Simulation summary

compound  symmetry  case  method  remark  result
Al2Sc3InN6  No. 8  -  PBE  -  formation energy -1.22 eV per atom
Al4GeO8  C2/m  -  HSE06@PBE  -  computed widest gap near the Fermi level 5.912 eV; computed gap between filled and empty levels 5.912 eV
InGaScY3N6  No. 8  -  TPSS  -  hole mass (harmonic mean over directions) 0.404 m_e
InI  No. 63  (001) facet, 11.7 Å slab  PBEsol  -  surface energy 0.19 J/m²
Si3C2Ge  C2  -  SevenNet-0 (machine-learned potential)  without LO-TO splitting  highest zone-center phonon frequency 734 cm⁻¹
CrFeRh2  Pmmm  -  revPBE  doubtful  net magnetic moment 0.51 μB per atom
Zn3Hg3SeTe5  No. 156  V_Te^{×} (site 4 of 5), pure-element reservoirs, 36-atom supercell  SevenNet-0 (machine-learned potential)  -  formation energy 1.49 eV
TaHfC2  No. 123  (110) facet, 6.8 Å slab  PBE  doubtful: it includes the strain energy of another functional's geometry  surface energy 1.51 J/m²